Computed values

anti-NiAs-type NNb | HSE12 (remark: without LO-TO splitting) | highest Γ-point phonon frequency 708 cm⁻¹
Al2In3P2Sb3 (R3m, no. 160), +1.5% biaxial strain parallel to (0001) | SevenNet-0 (machine-learned potential) (remark: without LO-TO splitting) | highest Γ-point phonon frequency 415 cm⁻¹